Simulation summary

When a sheet of ZrPtSe2Te2 (-1.5% biaxial strain in its plane) is calculated with r2SCAN, the E<sub>strained</sub> − E<sub>unstrained</sub> is 4.886 meV atom⁻¹ and the average in-plane stress (tensile positive) is -1.252 N/m.

When Si<sub>3</sub>Ge<sub>5</sub> (Pmm2, no. 25) (-1.5% biaxial strain in the (100) plane) is calculated with Tersoff (force field), the E<sub>strained</sub> − E<sub>unstrained</sub> is 5.869 meV atom⁻¹ and the avg. in-plane stress (+ = tension) is -2.975 GPa.

We ran PBE on GaAl<sub>2</sub>AsSb<sub>2</sub> (P3m1, no. 156) (-2.25% biaxial strain in the (0001) plane) and found that its E<sub>strained</sub> − E<sub>unstrained</sub> is 11.12 meV atom⁻¹ and its avg. in-plane stress (+ = tension) is -2.899 GPa.

We ran PBE on hexagonal YAlO<sub>3</sub> (+4.5% biaxial strain in the (11-20) plane) and found that its E<sub>strained</sub> − E<sub>unstrained</sub> is 39.50 meV atom⁻¹ and its avg. in-plane stress (+ = tension) is 11.63 GPa.

We ran PET-OMat-S (machine-learned potential) on Ga<sub>2</sub>InN<sub>3</sub> (R3, no. 146) (+1.6% uniaxial strain along [0001], other dimensions held) and found that its E<sub>strained</sub> − E<sub>unstrained</sub> is 2.997 meV atom⁻¹ and its σ (uniaxial, tension positive) is 4.563 GPa.

When InGa2P3 (Imm2) (+2% biaxial strain in the (001) plane) is calculated with PBEsol, the E<sub>strained</sub> − E<sub>unstrained</sub> is 6.062 meV atom⁻¹ and the avg. in-plane stress (+ = tension) is 2.248 GPa.

We ran MACE-MPA-0 (machine-learned potential) on SiGe (P3m1, no. 156) (+3% biaxial strain in the (11-20) plane, other dimensions held) and found that its E<sub>strained</sub> − E<sub>unstrained</sub> is 21.27 meV atom⁻¹ and its avg. in-plane stress (+ = tension) is 4.834 GPa.

We ran SevenNet-l3i5 (machine-learned potential) on Ag<sub>3</sub>CuNi<sub>2</sub>Sn<sub>2</sub> (P-4m2, no. 115) (+1.6% uniaxial strain along [100], other dimensions held) and found that its E<sub>strained</sub> − E<sub>unstrained</sub> is 1.828 meV atom⁻¹ and its σ (uniaxial, tension positive) is 2.210 GPa.

We ran PET-OMat-S (machine-learned potential) on Na<sub>2</sub>TaNbO<sub>6</sub> (P4/mmm, no. 123) (+2.4% uniaxial strain along [110]) and found that its E<sub>strained</sub> − E<sub>unstrained</sub> is 5.016 meV atom⁻¹ and its σ (uniaxial, tension positive) is 5.275 GPa.

When W<sub>3</sub>Mo (P2/m, no. 10) (+1.5% uniaxial strain along [100], other dimensions held) is calculated with SevenNet-l3i5 (machine-learned potential), the E<sub>strained</sub> − E<sub>unstrained</sub> is 4.612 meV atom⁻¹ and the σ (uniaxial, tension positive) is 5.987 GPa.

When ScSbSeTe<sub>2</sub> (R3m, no. 160) (-3% biaxial strain in the (0001) plane) is calculated with PBE+D3(BJ), the E<sub>strained</sub> − E<sub>unstrained</sub> is 14.41 meV atom⁻¹ and the avg. in-plane stress (+ = tension) is -2.858 GPa.

When HfZrGe2O8 (I-4) (-3% biaxial strain in the (001) plane) is calculated with PBE (remark: doubtful), the E<sub>strained</sub> − E<sub>unstrained</sub> is 29.26 meV atom⁻¹.

When Au2AgSn (P-6m2) (+0.8% biaxial strain in the (0001) plane) is calculated with SevenNet-l3i5 (machine-learned potential), the E<sub>strained</sub> − E<sub>unstrained</sub> is 0.779 meV atom⁻¹ and the avg. in-plane stress (+ = tension) is 0.694 GPa.

We ran PBEsol on LiNbO3-type MnSnO<sub>3</sub> (-1% biaxial strain in the (0001) plane) and found that its E<sub>strained</sub> − E<sub>unstrained</sub> is 2.248 meV atom⁻¹ and its avg. in-plane stress (+ = tension) is -3.033 GPa.

When AlBN2 (Cm) (-1% biaxial strain in the (001) plane) is calculated with PET-OMat-S (machine-learned potential), the E<sub>strained</sub> − E<sub>unstrained</sub> is 3.007 meV atom⁻¹ and the avg. in-plane stress (+ = tension) is -5.489 GPa.

We ran PBE on HfTi<sub>2</sub>Nb<sub>2</sub>N<sub>5</sub> (R3m, no. 160) (+1% uniaxial strain along [0001]) and found that its E<sub>strained</sub> − E<sub>unstrained</sub> is 1.139 meV atom⁻¹ and its σ (uniaxial, tension positive) is 3.463 GPa.

When Fe<sub>5</sub>Ni (Cmmm, no. 65) (+1% uniaxial strain along [100]) is calculated with EAM (force field), the E<sub>strained</sub> − E<sub>unstrained</sub> is 0.461 meV atom⁻¹ and the σ (uniaxial, tension positive) is 1.312 GPa.

When orthorhombic BiNiO<sub>3</sub> (+2% biaxial strain in the (001) plane) is calculated with CHGNet 0.3.0 (machine-learned potential), the E<sub>strained</sub> − E<sub>unstrained</sub> is 5.260 meV atom⁻¹ and the avg. in-plane stress (+ = tension) is 3.058 GPa.

When NbWMo<sub>2</sub>S<sub>8</sub> (Cm, no. 8) (+2.4% uniaxial strain along [010]) is calculated with PBE+D3(BJ), the E<sub>strained</sub> − E<sub>unstrained</sub> is 5.642 meV atom⁻¹ and the σ (uniaxial, tension positive) is 4.544 GPa.

We ran SevenNet-l3i5 (machine-learned potential) on RuIrGeSi (P4mm, no. 99) (+0.5% biaxial strain in the (001) plane) and found that its E<sub>strained</sub> − E<sub>unstrained</sub> is 0.521 meV atom⁻¹ and its avg. in-plane stress (+ = tension) is 1.220 GPa.

When NbW<sub>3</sub>S<sub>2</sub>Se<sub>6</sub> (Cm, no. 8) (+0.8% biaxial strain in the (001) plane) is calculated with GFN1-xTB (tight binding), the E<sub>strained</sub> − E<sub>unstrained</sub> is 0.947 meV atom⁻¹ and the avg. in-plane stress (+ = tension) is 0.957 GPa.

We ran PET-OMat-S (machine-learned potential) on AlB2-type VB2 (P6/mmm) (+0.8% uniaxial strain along [1-100]) and found that its E<sub>strained</sub> − E<sub>unstrained</sub> is 0.963 meV atom⁻¹ and its σ (uniaxial, tension positive) is 4.851 GPa.

When Ni2GaAs (Pmc21) (+1.5% shear strain between [010] and [001]) is calculated with PET-OMat-S (machine-learned potential), the E<sub>strained</sub> − E<sub>unstrained</sub> is 0.842 meV atom⁻¹ and the shearing stress (τ) is 1.325 GPa.

We ran PET-MAD-S 1.6+D3(BJ) (machine-learned potential) on BaSrTi<sub>2</sub>O<sub>6</sub> (P4mm, no. 99) (+1.6% uniaxial strain along [110], other dimensions held) and found that its E<sub>strained</sub> − E<sub>unstrained</sub> is 3.145 meV atom⁻¹ and its σ (uniaxial, tension positive) is 5.023 GPa.